Computed values

When the Cu_i defect in cubic carbon (C) (Fd-3m, #227) (charge 0, 1 unpaired e⁻, defect conc. 1E20/cm³) is calculated with r2SCAN + T-matrix and Boltzmann transport (remark: this method missed its lab check; leaves out scattering by the defect's spin or reorientation; rough, as its electronic state depends on the k-points; rough, as an atom is too loosely held to be harmonic; the force constants are rough), the phonon thermal conductivity at 200 K is 710 W/(m K), the phonon thermal conductivity at 400 K is 351 W/(m K) and the phonon thermal conductivity at 600 K is 317 W/(m K).

We ran r2SCAN meta-GGA on an O atom (bonded to 1 In and 2 Ga; 1.64 Å from the defect) at interstitial H (charge +1; as a hydroxyl; nearest metals Ga at 2.2 Å, Ga at 2.4 Å, Ga at 2.5 Å, In at 2.9 Å and Ga at 3.3 Å) in a-InGaO (In:Ga = 1:2) (remark: such values missed their lab check; a learned potential made the glass; the sign means little, as η is near 1) and found that its ¹⁷O NMR quadrupolar coupling parameter C_Q is 3.59 MHz and its electric field gradient asymmetry parameter is 0.95.